Within PBEsol on HSE06 geometries, N on O's site next to S on O's site in wurtzite ZnO [P63mc] (charge 0, spin 1/2, about Cs symmetry, nucleus: Zn with 3 O at 1.96 Å and 1 S at 2.29 Å, 5.22 Å from the atom with the most spin) is found to have a ⁶⁷Zn quadrupolar coupling constant CQ of 14.4 MHz and a net unpaired spin inside the atomic Voronoi polyhedron of 0.019 electrons.
The Li-Zn pair (Li(Ga)–Zn(Ga)) in monoclinic Ga2O3 (charge 0, spin 1/2, on the Ga site with 4 O at a mean 1.84 Å and the Ga site with 4 O at a mean 1.84 Å, about C1 symmetry, nucleus: Zn with 4 O at 1.87 to 2.13 Å, part of the defect, 3.2 Å from the atom with the most spin) was studied in PBEsol on HSE06 geometries, where its ⁶⁷Zn quadrupolar coupling constant CQ equals 34.3 MHz and its net unpaired spin inside the atomic Voronoi polyhedron equals 0.006 electrons.
Os incorporated on the Ga sublattice in ZnGaInO4 [P2/m, monoclinic] (Ga and Zn ordered in rows, charge 0, spin 3/2, about Cs symmetry, nucleus: Zn with 4 O at 1.96 to 2.01 Å, 3.54 Å from the atom with the most spin, mean of 2 alike) was studied in HSE06 (remark: the sign means little, as η is near 1), where its ⁶⁷Zn quadrupolar coupling constant CQ equals 6.46 MHz and its electric field gradient asymmetry parameter equals 1.